{"compound": "Mo3Se3I", "space_group": "#148", "system": "neutral native molybdenum interstitial (Mo_i), 28-site supercell", "method": "PBEsol", "remark": "doubtful: the average over energy may be far from the value at the Fermi level itself, and can even change the other way", "D(E) averaged from about 0.4 eV below to about 0.4 eV above EF [states/eV per atom]": 0.354}
{"compound": "LaCu4AsP2", "space_group": "#129", "system": "neutral native copper interstitial (Cu_i), 32-site supercell", "method": "r2SCAN", "D(E) averaged from about 0.4 eV below to about 0.4 eV above EF [states/eV per atom]": 0.145}
{"compound": "YLuCu4O8", "space_group": "I-4", "method": "HSE06", "theoretical energy band gap [eV]": 0.00}
{"compound": "AlGaTe5", "space_group": "#82", "method": "r2SCAN", "enthalpy of formation [eV/atom]": -0.35}
{"compound": "Sc4ZnPt7", "space_group": "#44", "system": "intermediate defect pair", "method": "PBEsol", "remark": "doubtful", "E(pair) − E(isolated defects) [eV]": 0.505}
{"compound": "Mg2CdZn2Se5", "space_group": "#1", "system": "neutral vacancy on the selenium sublattice (VSe) (next to 4 Mg), 30-atom host supercell, chemical potentials taken from the elemental phases", "method": "PBEsol", "energy of formation [eV]": 3.75}
{"compound": "Rh5Pt2(001) surface", "space_group": "#139", "system": "13.4 Å thin film", "method": "r2SCAN", "WF [eV]": 5.59}
{"compound": "Mg2Hf3TiO10", "space_group": "#8", "method": "PBEsol", "mixing energy relative to MgTi2O5 and MgHf2O5 in the Cmcm structure [meV/atom]": 9.984}
{"compound": "D022 MoNi3", "method": "PBEsol", "D(E) averaged from about 0.2 eV below to about 0.2 eV above EF [states/eV per atom]": 0.752, "mean carrier speed at the Fermi energy [10⁵ m/s]": 3.082, "Voigt–Reuss–Hill shear modulus [GPa]": 107.7, "modulus of elasticity (Hill average) [GPa]": 283.9, "C11 [GPa]": 350.6, "C12 [GPa]": 229.3}
{"compound": "IrCu3Al6(11-20) surface", "space_group": "#156", "system": "6.2 Å thin film", "method": "r2SCAN", "WF [eV]": 4.64}
{"compound": "TaNb3W3Mo", "space_group": "R3m", "system": "neutral Nb-on-W antisite (next to 1 Mo, 4 Nb, 3 Ta and 6 W), 32-atom cell", "method": "MS-B86bl", "D(E) averaged from about 0.4 eV below to about 0.4 eV above EF [states/eV per atom]": 0.766}
{"compound": "Sr2Pd4BiSb", "space_group": "#15", "method": "r2SCAN+SOC", "D(E) averaged from about 0.4 eV below to about 0.4 eV above EF [states/eV per atom]": 0.419}